Formula	System	Functional	Remark	Result
pristine AlN (10-10) facet	Cl atom (bonded to Si, and to Al of the surface; one of 2 alike) of intact adsorbed Si2Cl6, coverage 1.08 × 10¹⁴ cm⁻²	r2SCAN+rVV10	at best metastable, as a reacted form is lower	bond length Cl-Si 2.08 Å; bond length Cl-Al (to the surface) 2.58 Å; height above the adsorbate-free surface's top heavy atom 2.3 Å
clean anatase-TiO2(101) slab	Cl atom (bonded to Si, and to Ti of the surface) of intact adsorbed SiMe3Cl, coverage 0.86 × 10¹⁴ cm⁻²	r2SCAN+rVV10	at best metastable, as a reacted form is lower	bond length Cl-Si 2.12 Å; bond length Cl-Ti (to the surface) 2.78 Å; height above the adsorbate-free surface's top heavy atom 1.8 Å
4H-silicon carbide	Ga-Cl pair (Ga_Si–Cl_C), 4H polytype, charge state -1, C1 symmetry, close to Cs	RPBE at r2SCAN's lattice	-	bond length Cl-Si (the shortest at the defect) 2.188 Å